ωB97X-D3(BJ) predicts that gaseous SiHF2Cl⁺ (doublet, cation of: chlorodifluorosilane) has a Hirshfeld spin density on each fluorine atom of 0.01 and a Hirshfeld ρ_s(Cl) of 0.96.